Simulation summary

DFT-PBEsol predicts that SnSiO4 in I4_1md has a volume of 10 Å³ per atom.
MACE-MPA-0 (machine-learned potential) gives Sr2BiFeO6 in Fm-3m (remark: not the ground state) a volume of 14 Å³ per atom.